Simulation summary

InZn$_{2}$Rh$_{4}$Ti in P4/mmm, tetragonal by r2SCAN meta-GGA -> electric field gradient V$_{zz}$ at Ti -0.18 ×10²¹ V/m², η$_{Q}$(Ti) 0.00, Ti quadrupolar coupling magnitude 1.05 MHz, highest zero-field quadrupole resonance frequency of the Ti nuclei 0.225 MHz, electric field gradient V$_{zz}$ at Rh -3.15 ×10²¹ V/m², η$_{Q}$(Rh) 0.50
Cu$_{2}$Ni$_{6}$V in P$\bar{6}$2m, hexagonal by r2SCAN meta-GGA -> volume 10.9 Å³/atom
TlPuAs$_{2}$O$_{8}$ in C2/m, monoclinic by r2SCAN meta-GGA -> conduction-band density-of-states effective mass 22 m_e, electron effective density of states (Nc) at 300 K 2.7e+21 cm⁻³, ΔE to next CB (same spin) 0.19 eV, energy offset to the CBM of the other spin channel 0.53 eV, valence-band hole effective mass 3.5 m_e, hole DOS effective mass 4.2 m_e
PdMg$_{3}$Y$_{3}$Ge$_{2}$ in P$\bar{6}$2m, hexagonal by r2SCAN meta-GGA -> Ge quadrupolar coupling magnitude 22.6 MHz, highest zero-field quadrupole resonance frequency of the Ge nuclei 3.76 MHz
Al$_{2}$MgCa$_{2}$Si$_{3}$O$_{12}$ in P1, triclinic by r2SCAN meta-GGA -> ΔE(VB1–VB2) 0.03 eV
RuHf$_{10}$Sb$_{5}$ in I422, tetragonal by r2SCAN meta-GGA -> computed band gap E$_{g}$ 0.00 eV
sodium indium tungstate in P2/c, monoclinic by r2SCAN meta-GGA -> distance between the nearest tungsten and oxygen atoms 1.73 angstrom, distance between the nearest indium and oxygen atoms 2.09 angstrom, distance between the nearest sodium and oxygen atoms 2.33 angstrom
Zn$_{8}$Si in I4/mmm, tetragonal by r2SCAN meta-GGA -> Zn 3d projected DOS at the Fermi level (states/eV per Zn atom) 0.009, Si 3p projected DOS at the Fermi level (states/eV per Si atom) 0.28
IrSbSe$_{4}$ in C2/m, monoclinic, 193Ir Mössbauer parameters by r2SCAN+rVV10 -> Ir IS vs. Ir metal -0.79 mm/s
ReNaK$_{2}$Cs$_{2}$O$_{6}$ in C2/m, monoclinic by r2SCAN meta-GGA -> K quadrupolar coupling magnitude 5.82 MHz, highest zero-field quadrupole resonance frequency of the K nuclei 3.09 MHz, electric field gradient V$_{zz}$ at Na 3.01 ×10²¹ V/m², η$_{Q}$(Na) 0.75, Na quadrupolar coupling magnitude 7.57 MHz, highest zero-field quadrupole resonance frequency of the Na nuclei 4.12 MHz
Sn$_{2}$AgSb in R$\bar{3}$m, rhombohedral by r2SCAN+rVV10 -> electric field gradient V$_{zz}$ at Ag 1.40 ×10²¹ V/m², η$_{Q}$(Ag) 0.00, electric field gradient V$_{zz}$ at Sn 1.23 ×10²¹ V/m², η$_{Q}$(Sn) 0.00, electric field gradient V$_{zz}$ at Sb 4.65 ×10²¹ V/m², η$_{Q}$(Sb) 0.00
MnSb$_{4}$O$_{12}$ in P1, triclinic by r2SCAN+U -> electron effective mass 5.30 m_e
Ag3TeSe2 in C2/m by r2SCAN+rVV10 -> maximum ρλ over the transport axes 86.5 ×10⁻¹⁶ Ω m²
magnesium nitride in P6$_{3}$/mmc, hexagonal by r2SCAN meta-GGA -> bulk elastic modulus 117 GPa
Al$_{4}$PdNi$_{3}$ in P4/mmm, tetragonal by r2SCAN meta-GGA -> electric field gradient V$_{zz}$ at Pd 0.61 ×10²¹ V/m², η$_{Q}$(Pd) 0.00, Pd quadrupolar coupling magnitude 9.69 MHz, highest zero-field quadrupole resonance frequency of the Pd nuclei 2.91 MHz, electric field gradient V$_{zz}$ at Al -0.02 ×10²¹ V/m²
ScTiV2O6 in R3 by HSE06 hybrid DFT -> computed direct band gap 1.47 eV
TaTi$_{2}$BiO$_{8}$ in C2/m, monoclinic by HSE06 hybrid DFT -> computed band gap E$_{g}$ 3.42 eV
Ba$_{6}$AsTe$_{2}$Cl$_{3}$ in C2/m, monoclinic by r2SCAN+rVV10 -> electric field gradient V$_{zz}$ at As 2.41 ×10²¹ V/m², η$_{Q}$(As) 0.01, As quadrupolar coupling magnitude 18.1 MHz, highest zero-field quadrupole resonance frequency of the As nuclei 9.06 MHz, electric field gradient V$_{zz}$ at Te 5.05 ×10²¹ V/m², η$_{Q}$(Te) 0.03
Ti3Cu4 in I4/mmm by r2SCAN meta-GGA -> shear modulus G 68.4 GPa, Young's modulus of elasticity 178 GPa, Poisson ratio 0.30, density ρ 6.89 g/cm³, B 149 GPa, universal elastic anisotropy index 1.3
BiBa$_{2}$ in I4/mmm, tetragonal by r2SCAN+rVV10 -> bulk elastic modulus 25 GPa
SnPd$_{2}$Ba$_{2}$ in Fdd2, orthorhombic by r2SCAN meta-GGA -> distance between the nearest palladium and tin atoms 2.73 angstrom, distance between the nearest barium and palladium atoms 3.35 angstrom
Ca2P2S6 in R-3 by r2SCAN+rVV10 -> shear modulus G 14.8 GPa, Young's modulus of elasticity 37.0 GPa, Poisson ratio 0.25, density ρ 2.35 g/cm³, B 20.4 GPa, universal elastic anisotropy index 2.7
Sc$_{2}$YLaSe$_{4}$ in P2/m, monoclinic by r2SCAN meta-GGA -> number of electrons in occupied 4p states per Se atom 4.6, occupied Se 4p band center relative to the Fermi level -5.04 eV
Ga$_{3}$Hf$_{4}$ in P6/mmm, hexagonal by r2SCAN meta-GGA -> shortest Hf–Hf distance 2.57 angstrom, shortest Ga–Ga distance 2.65 angstrom